Compound, Symmetry, Case, Functional, Specific surface energy [J/m2]
hexagonal Ni6Ge2B(21-31) surface, #189, spin-restricted, r²SCAN, 1.92
tetragonal KNbO3(001) surface, -, -, r²SCAN, 0.68
rhombohedral Bi3ScS6(10-10) surface, #148, -, r²SCAN+rVV10, 0.48
cubic Cu6ZnO8(331) surface, #225, -, r²SCAN, 0.95
tetragonal MoReSi4(211) surface, #123, -, r²SCAN, 1.52
trigonal Ni2In3(01-11) surface, #164, spin-restricted, r²SCAN, 1.12
orthorhombic PrNiGe2(111) surface, #63, spin-restricted, r²SCAN, 1.21
tetragonal Cs8PdI6(201) surface, #123, -, r²SCAN+rVV10, 0.20
monoclinic Rb2Cu2ThS4(11-2) surface, #12, -, r²SCAN, 0.41
tetragonal V3WRe4OsAl(100) surface, #139, -, r²SCAN, 3.27
ε-FeSi(210) surface, -, -, r²SCAN, 2.13
tetragonal V5Mn4Fe2(118) surface, #139, -, r²SCAN, 2.65